DFT results

At the SevenNet-l3i5 (machine-learned potential) level, tetragonal NbZrBa2O6 [#123] shows a bulk elastic modulus of 150 GPa. At the MACE-MPA-0+D3(BJ) (machine-learned potential) level, rhombohedral Al2GaIn4P7 [#160] (-1% uniaxial strain parallel to [0001]) shows a strain energy per atom of 0.913 meV per atom and a uniaxial tensile stress (negative in compression) of -1.246 GPa. At the GFN1-xTB (tight binding) level, Ga3AlN4 [P3m1] (-2.4% biaxial strain in the (10-10) plane) shows an average volume per atom of 12.4 Å³ per atom. In the lab, Bi2Pb2Te5 (P-3m1) shows a formation enthalpy of -225 kJ/mol. At the SevenNet-l3i5 (machine-learned potential) level, trigonal Bi2Pb2Te5 [#164] (remark: doubtful: it includes the strain energy of another functional's geometry) shows a formation energy of -0.26 eV per atom.